Simulation summary

Cu2ZnGeTe4 [I-4]
functional: r2SCANh
theoretical HOMO-LUMO gap: 0.599 eV

RuMgAs [P-62m], neutral vacancy on the ruthenium sublattice, 54-atom cell
functional: v2-sregTM
DOS near E_F (about ±0.4 eV): 0.500 states/eV per atom

NiBiTe [Pmn21]
functional: GGA-PBEsol
formation energy: -0.19 eV atom⁻¹

SnTi3 [Pm-3m], substitutional gold on the tin site, 1 in 8
functional: GGA-PBEsol
substitutional energy: -0.08 eV

FeAgI4 [I-4], substitutional selenium on the iodine site, 5% Se
functional: GGA-PBEsol
remark: not the ground state; doubtful: the moment doesn't fit the electron count, so bands are partly filled on this k-mesh
net μ_spin per cell: 23.75 μB
largest local spin magnetic moment μ_spin: 3.452 μB

RhMoZrHf [F-43m], neutral vacancy on the zirconium sublattice, 32-atom cell
functional: GGA-PBEsol
DOS near E_F (about ±0.4 eV): 0.975 states/eV per atom

(100)-oriented Al2Fe8Si surface [C2/m], 15.0 Å film
functional: GGA-PBEsol
net magnetic moment μ: 1.31 μB/atom

ReMoS4 [Pmmn], two-dimensional structure, 1 layer
functional: r2SCAN+rVV10
remark: doubtful: it includes the strain energy of another functional's geometry
formation energy: -0.66 eV atom⁻¹

Ni8Fe3 [C2/m]
functional: r²SCAN
DOS near E_F (about ±0.4 eV): 0.736 states/eV per atom
degree of spin polarisation around E_F: -61.72 %
largest local spin magnetic moment μ_spin: 3.133 μB

Ba3SrTa2O9 [P-3m1], Y substituting for Ta, 1 in 4
functional: HSE
substitutional energy: 5.02 eV

AlIn2As2Sb [I-4m2], substitutional selenium on the arsenic site, 1 in 10
functional: r2SCAN+SOC
remark: doubtful
substitutional energy: 0.09 eV

Ca2MgPt4Al3 [P-4m2]
functional: GGA-PBEsol
DOS near E_F (about ±0.4 eV): 0.420 states/eV per atom

In2Cd3O6 [R3m], substitutional gallium on the indium site (5-fold site), 1 in 6
functional: PBEsol+D3
theoretical HOMO-LUMO gap: 0.000 eV

WMg3N4 [Pmn2_1]
functional: HSE
theoretical largest gap near E_F: 4.839 eV
theoretical HOMO-LUMO gap: 4.839 eV

(001)-oriented AlHf8 surface [I4/mmm], 6.4 Å film
functional: r²SCAN
mean nearest-neighbor separation: 2.963 Å
film thickness measured between the outermost atomic centers: 4.079 Å
shortest interatomic distance: 2.921 Å

(100)-oriented Ni3Pt4Fe surface [I4/mmm], 9.5 Å film
functional: r²SCAN
DOS near E_F (about ±0.2 eV): 0.885 states/eV per atom
degree of spin polarisation around E_F: -59.58 %
largest local spin magnetic moment μ_spin: 3.540 μB

YScGe4 [P2/c]
functional: HSE
DOS near E_F (about ±0.4 eV): 0.324 states/eV per atom

Zn2Pd9Hf [P4/mmm]
functional: LDA
DOS near E_F (about ±0.4 eV): 0.817 states/eV per atom

BaTi2Nb2O6 [P4/mmm], neutral Nb vacancy, 33-atom cell
functional: r²SCAN
mean outward displacement of first-shell atoms from the defect site: 0.059 Å
maximum host-atom displacement: 0.161 Å

Ta4Ga2N [Pbam]
functional: HSE12s
theoretical band gap: 0.00 eV

ordered MgAs0.5Sb1.5 [Cmc2_1]
functional: PET-OMat-S (machine-learned potential)
atomic volume: 33.2 Å³ per atom

Sr6SnGeO2 [Imm2]
functional: GGA-PBEsol
ΔE_mix vs. Imma Sr3GeO and Imma Sr3SnO: 6.842 meV atom⁻¹
highest Γ-point phonon frequency of the simulation cell: 334.8 cm⁻¹

Sc2KRbAs2O [I4mm]
functional: GGA-PBEsol
formation energy: -1.53 eV atom⁻¹

InAlSbAs [P3m1]
functional: r²SCAN
formation energy: -0.35 eV atom⁻¹

(11-20)-oriented SnPd4Sc2Mg surface [R-3m], 9.1 Å film
functional: HSE
work function: 3.87 eV

Rh3MgB [C2], substitutional cadmium on the magnesium site, 1 in 6
functional: GGA-PBEsol
DOS near E_F (about ±0.4 eV): 0.652 states/eV per atom

InHfMg2 [P4/mmm], neutral indium interstitial, 32-atom cell
functional: OFR2
DOS near E_F (about ±0.4 eV): 0.387 states/eV per atom

AlIn2Sc3N6 [P2/m], neutral vacancy on the indium sublattice, 24-atom cell, from the pure elements
functional: PET-OMat-S (machine-learned potential)
ΔE_f: 3.71 eV

CuAl [P2_1/m]
functional: LDA
DOS near E_F (about ±0.2 eV): 0.254 states/eV per atom
average band velocity magnitude at E_F: 10.06 10⁵ m/s

(110)-oriented cubic BiRb3 surface, 12.6 Å film
functional: r²SCAN
surface energy per unit area: 0.22 J/m2

(010)-oriented ordered Hg0.25Zn0.75S0.25Te0.75 surface [Amm2], 21.2 Å film
functional: mBEEF
valence band maximum below the vacuum level: 5.61 eV

CoSr3C3P2N [Pm]
functional: r²SCAN
ΔE_mix vs. P63/m Sr3CoC3N3 and P63/m Sr3CoC3P3: 10.23 meV atom⁻¹